Computed values

In2CuPS2 (I-4m2, #119), calculated at 600 K
functional: r2SCAN
frequency below which heat is carried in 100 nm grains (50%): 46 cm-1
frequency below which heat is carried in 100 nm grains (90%): 93 cm-1

BeK4P2 (R-3m, #166), calculated at 300 K
functional: r2SCAN+rVV10
frequency below which heat is carried in 100 nm grains (50%): 52 cm-1
frequency below which heat is carried in 100 nm grains (90%): 119 cm-1

CrTeSe4 (P2/m, #10), calculated at 600 K
functional: r2SCAN+rVV10
frequency below which heat is carried in 100 nm grains (50%): 57 cm-1
frequency below which heat is carried in 100 nm grains (90%): 116 cm-1

In4MnMgSe8 (R3m, #160), calculated at 300 K
functional: r2SCAN+rVV10
frequency below which heat is carried in 100 nm grains (50%): 35 cm-1
frequency below which heat is carried in 100 nm grains (90%): 95 cm-1